Simulation summary

manganese cobalt nitride Mn₅CoN₂ (space group Cmmm) by DFT-r2SCAN => formation energy per atom -0.4 eV atom⁻¹
Zr12O4N9 (space group R-3m) by DFT-r2SCAN => formation energy per atom -2.2 eV atom⁻¹
Os₄S₇Se (space group R3) by DFT-r2SCAN => formation energy per atom -0.5 eV atom⁻¹
sodium bismuth titanium oxide NaBiTi₂O₆ (space group Pmc2₁) by r²SCAN+U => formation energy per atom -2.7 eV atom⁻¹